First-principles data

| Compound | Space group | System | Theory | Remark | Result |
|---|---|---|---|---|---|
| PdTe | F-43m | - | PBEsol | - | compression modulus 81 GPa |
| BaSrScBiO₆ | R3, rhombohedral | - | PBEsol | - | conduction-band effective mass 0.60 m_0 |
| C₂H₇N₃O₂ | P1̄, triclinic | under 2 GPa | LDA | - | theoretical E_gap 3.4 eV |
| Ag₂ZnSiS₄ | Pc, monoclinic | under uniaxial strain of +0.5% in the [001] direction | PBEsol+D3 | - | conduction-band effective mass 0.20 m_0 |
| CsNa₂As | R3m, rhombohedral | - | HSE06 | - | theoretical direct gap E_g,dir 0.527 eV; relative energy E_rel (reference: Pmmn structure) 24.05 meV atom⁻¹ |
| GaBSb₂ | P4̄m2, tetragonal | - | M05-2X | - | theoretical direct gap E_g,dir 2.664 eV |
| TaNb₄MoC₃ | Cm, monoclinic | - | revTPSS | - | mean density of states in a window of roughly ±0.2 eV centred on E_F 0.385 states/eV per atom |
| HfTiZr₂O₂ | P1, triclinic | - | HSE06 | - | average volume per atom 15 Å³ per atom |
| Co₃Cu₃Al₂ | Amm2, orthorhombic | - | WC | - | net magnetization 0.3 μ_B/atom |
| Hf₂GaC | R3m, rhombohedral | - | r2SCAN+SOC | - | mean density of states in a window of roughly ±0.2 eV centred on E_F 0.243 states/eV per atom; average electron speed at the Fermi level 6.382 10⁵ m/s |
| Hf5Cd4Al | P4/mmm | +1.5% biaxial strain in the (001) plane, other dimensions held | vdW-DF2 | - | mean density of states in a window of roughly ±0.2 eV centred on E_F 0.937 states/eV per atom |
| TaRhCu4 | F-43m | - | rSCAN | doubtful: it includes the strain energy of another functional's geometry | enthalpy of formation -0.1 eV/atom |
| BaYAlO₄ | Imma, orthorhombic | - | r2SCAN | - | average volume per atom 15 Å³ per atom |
| PtTaS₂Se₂ | C2/m, monoclinic | - | r2SCAN+D3(BJ) | - | average Pt-site bond length (6 nearest neighbors) 2.500 Å |
| Zr₄S₂Se₅Te | P3m1, trigonal | +0.75% biaxial strain parallel to (0001) | HSE06+D3(BJ) | - | theoretical E_gap 0.0 eV |
| La₂SiBr₂ | P3̄m1, trigonal | - | MVS | - | harmonic mean of the directional hole effective masses 1.059 m_0 |
| TaCrNi6 | Pmm2 | - | PET-OMat-S (machine-learned potential) | - | arithmetic mean of the Voigt and Reuss shear moduli 90.14 GPa; Young's modulus (Voigt–Reuss–Hill average) 236.2 GPa; Hill-averaged Poisson ratio 0.310; longitudinal sound velocity v_l (polycrystalline) 5.595 km/s; transverse elastic wave velocity in the polycrystal 2.935 km/s; Debye temperature derived from elastic moduli 431.7 K |
| MoZrNbN₂ | R3m, rhombohedral | - | PBEsol | - | mean density of states in a window of roughly ±0.2 eV centred on E_F 0.408 states/eV per atom |
| CoGe₂ | Cmce, orthorhombic | - | PET-OMat-S (machine-learned potential) | - | average volume per atom 15 Å³ per atom |
| RuCu₃Al₃ | R3m, rhombohedral | - | HSE06 | - | mean density of states in a window of roughly ±0.2 eV centred on E_F 0.325 states/eV per atom |
| AlBNP | C2/m, monoclinic | - | HSE06 | doubtful: it includes the strain energy of another functional's geometry | enthalpy of formation -0.7 eV/atom |
| GaBiSe₂Te | P3m1, trigonal | +0.8% biaxial strain parallel to (0001) | PBEsol+D3(BJ) | - | mean density of states in a window of roughly ±0.2 eV centred on E_F 0.079 states/eV per atom |
| CoNi₂InSb | P3m1, trigonal | - | PET-OMat-S (machine-learned potential) | - | lowest ω_opt(Γ) (< 0 if imaginary) 82.25 cm-1 |
| WPBi | I4/mmm, tetragonal | - | r2SCAN+rVV10 | - | mean density of states in a window of roughly ±0.2 eV centred on E_F 0.477 states/eV per atom |